Simulation summary

Formula, Symmetry, Case, Theory, Remark, Result
InP (indium(III) phosphide), -, phosphorus self-interstitial, r2SCAN+rVV10 with HSE06 band edges, -, acceptor ionization energy (1−/0) 1.32 eV; (1−/0) acceptor level below the conduction band 0.09 eV
RbZr2(PO4)3 (rubidium zirconium phosphate), R-3c, "carbon-on-oxygen substitution, Wyckoff site 36f, x = 0.05, y = 0.21, z = 0.2", hybrid DFT (HSE06), further charges may be stable, (2−/1−) double acceptor level above the valence band 4.76 eV; (2−/1−) double acceptor level below the conduction band 1.56 eV
InSb2Te4, R-3m, -, r2SCAN+rVV10, -, exfoliation energy per unit area 21.8 meV/Å^2; energy of exfoliation 50 meV atom⁻¹; density of states D(EF) of the free-standing layer 0.38 per eV per atom; work function W of the 2D sheet 4.64 eV; layer thickness between outermost atomic planes 11.06 Å
α-aluminium oxide, -, silicon-on-aluminum substitution, r2SCAN with HSE06 band edges, -, unpaired electron count at charge +1 0.00; unpaired electron count at charge 0 1; unpaired electron count at charge -1 0.00
AgRuF7, P2_1/c, -, r2SCAN+rVV10, -, exfoliation energy per unit area 17.3 meV/Å^2; energy of exfoliation 31 meV atom⁻¹; interlayer binding energy without relaxation of the isolated layer 22.8 meV/Å^2; ionisation energy I of the free-standing layer 8.85 eV; electron affinity of the monolayer 8.00 eV
RbCuO(101), I4/mmm, "top layer half a plane of Rb, then O", DFT (r2SCAN), -, energy of the lowest unoccupied surface state below the CBM 0.31 eV; azimuthally averaged tensile surface stress 0.2 N/m
Al0.733Mn0.267As, F-43m, configurationally random alloy, DFT (r2SCAN), -, V/N 23.0 Å³ per atom
SrCaTi2O6, Pmc21, "(100) surface, ending in CaO over O, from the bulk band edges", DFT (r2SCAN), -, electron affinity 1.68 eV
Ca3WO6 (tricalcium tungstate), R-3, "lithium-on-calcium substitution, in the growth limit that most favours this defect", r2SCAN with HSE06 band edges, -, defect formation energy with EF halfway between the VBM and CBM 0.73 eV
GaAlP2, R3m, "O on P's site, site 3a at 0 0 0.12", hybrid DFT (HSE06), -, (0/1+) donor level above the valence band 1.58 eV; donor ionization energy (0/1+) 0.68 eV; acceptor ionization energy (1−/0) 1.66 eV; (1−/0) acceptor level below the conduction band 0.60 eV
ZrOTe, P4/nmm, nitrogen-on-tellurium substitution, r2SCAN+rVV10 with HSE06 band edges, -, (1−/1+) transition level above the valence band 0.49 eV; (1−/1+) transition level below the conduction band 0.80 eV
NaDySe2, R-3m, -, r2SCAN+rVV10 with HSE06 band edges, -, p-type Fermi-level pinning energy relative to the valence band maximum 0.21 eV; n-type pinning energy below the conduction band minimum -0.49 eV
Li4SeO5, C2/c, "fluorine-on-oxygen substitution, Wyckoff site 8f, x = 0.18, y = 0.33, z = 0.66", r2SCAN with HSE06 band edges, -, (0/1+) donor level above the valence band 2.98 eV; donor ionization energy (0/1+) 1.83 eV; acceptor ionization energy (1−/0) 3.55 eV; (1−/0) acceptor level below the conduction band 1.26 eV
Ca2MnO4 (dicalcium manganate), I4/mmm, "(101) surface, top layer O, then Ca, from the bulk band edges", hybrid DFT (HSE06), -, ionisation energy 5.95 eV
Gd2TiO5(001), Pnma, "top layer O, then Gd", DFT (r2SCAN), -, outward displacement of the outermost O atoms relative to the slab centre 0.02 Å
La3Fe2O10, C2/m, -, DFT (r2SCAN), -, spontaneous magnetization 0.43 T; degree of spin polarisation at the Fermi energy -100 %
Ca5Ge3O11, P-1, "O vacancy, site 2i at 0.29 0.99 0.1, in the growth that favours it most", r2SCAN with HSE06 band edges, further charges may be stable, defect formation energy of the +2 charge state for EF at the valence band edge -4.29 eV; defect formation energy of the +1 charge state for EF at the valence band edge -1.04 eV; defect formation energy of the 0 charge state for EF at the valence band edge 1.50 eV
ordered Rb0.5Li0.5F(110), C2/c, "top layer Li, then F", DFT (r2SCAN), -, surface energy per unit area 0.43 J/m^2
Li2MgBr4, Cmmm, bromine self-interstitial, r2SCAN with HSE06 band edges, -, (0/1+) donor level above the valence band 2.33 eV; donor ionization energy (0/1+) 3.47 eV; acceptor ionization energy (1−/0) 3.05 eV; (1−/0) acceptor level below the conduction band 2.76 eV
Mg2AuGaSe4(001), I-42m, "top layer half a plane of Mg, then 2 Se, from the bulk band edges", r2SCAN+rVV10, -, ionisation energy 6.55 eV
tetragonal platinum monosulfide(001), -, "top layer half a plane of Pt, then S", DFT (r2SCAN), -, work function Φ 5.64 eV
SrSeO3 (strontium selenite), P2_1/c, "nitrogen-on-oxygen substitution, site 4e, (x, y, z) = (0.35, -0.06, 0.77), μ limit with the lowest defect E_form", r2SCAN+rVV10 with HSE06 band edges, further charges may be stable, defect formation energy of the +3 charge state for EF at the valence band edge 1.24 eV; defect formation energy of the +2 charge state for EF at the valence band edge 1.87 eV; defect formation energy of the +1 charge state for EF at the valence band edge 2.84 eV; defect formation energy of the 0 charge state for EF at the valence band edge 3.81 eV; defect formation energy of the -1 charge state for EF at the valence band edge 5.85 eV
columbite-type nickel(II) metavanadate(110), -, "top layer O, then O and NiV, from the bulk band edges", hybrid DFT (HSE06), -, electron affinity 5.91 eV
Mg4ZnSe5, R3m, "N on Se's site, site 3a at 0 0 0.75", r2SCAN+rVV10 with HSE06 band edges, further charges may be stable, acceptor ionization energy (1−/0) 0.75 eV; (1−/0) acceptor level below the conduction band 2.30 eV
TaIr2.25Co0.75, Pm-3m, configurationally random alloy, DFT (r2SCAN), -, ΔE_mix 11.8 meV atom⁻¹; interaction parameter Ω 0.084 eV per shared site; net spin magnetic moment per atom 0.17 μ_B/atom; ρ 19.17 g/cm3; volume expansion relative to Vegard's rule 1.6 %
Mn2GeS4(110), Pnma, "top layer 2 S, then GeS2, from the bulk band edges", hybrid DFT (HSE06), -, electron affinity 3.97 eV
BaAu2P4(013), Fddd, "top layer P, then P and BaAu2", DFT (r2SCAN), -, calculated surface bandgap Eg 0.00 eV
Sb2S3, C2/m, "Mg on Sb's site, site 4i at 0.25 0 0.68", r2SCAN+rVV10 with HSE06 band edges, -, acceptor ionization energy (1−/0) 0.02 eV; (1−/0) acceptor level below the conduction band 1.75 eV
CdSO4·H2O, P2_1/c, "chlorine-on-oxygen substitution, 4e site (0.28, 0.1, 0.23)", r2SCAN with HSE06 band edges, -, (1−/1+) transition level above the valence band 3.77 eV; (1−/1+) transition level below the conduction band 1.86 eV
Cu2GaAlS4(101), I-4, "top layer S, then Ga, S and Al, from the bulk band edges", DFT (r2SCAN), -, ionisation energy 5.53 eV
Dy2CuGe4O12, P-1, "copper diffusion via vacancies, ion charge: 2, path: the easiest", r2SCAN on a learned potential's paths, -, migration energy barrier 1.82 eV
Ti3Bi2(10-11), R-3m, "top layer Bi, then Ti", DFT (r2SCAN), -, outward displacement of the outermost Bi atoms relative to the slab centre 0.02 Å